Formula; System; Method; Remark; Initial-state O 1s core-level shift (CLS) from the mean O binding energy in the defect-free film [eV]; Defect-induced initial-state shift in the O 1s binding energy of the same atom [eV]
a-InGaZnO4 (cooling rate 3 K/ps); "O atom (bonded to 1 In, 1 Ga and 1 Zn; 2.66 Å from the defect) at an O vacancy holding one H (charge -1; as H on metal; the missing O was bonded to 2 Ga and 1 Zn; nearest metals Zn at 1.4 Å, Ga at 1.4 Å, Ga at 2.0 Å, Zn at 3.4 Å and Zn at 3.7 Å)"; DFT (r2SCAN); "not checked against measurements; a learned potential made the glass; it may ionize in a larger cell; metals trap two of the electrons, and in HSE06 such forms are almost never as stable as charge +1; without the cell's charged background, about 0.2 eV higher per unit of positive charge; with the core hole its sign may differ"; -0.35; -0.39